Calculated properties

PW91 run on Sn4C3Ge [#156], -0.75% equibiaxial strain in (11-20) finished: density of states within about 0.2 eV of the Fermi level = 0.221 states/eV per atom, energy relative to the unstrained cell = 0.787 meV/atom, mean in-plane stress, positive in tension = -1.026 GPa
optB86b-vdW run on N-phase NbNaO3, +1.5% [0001] uniaxial strain, lateral dimensions fixed finished: electron effective mass = 1.02 m_e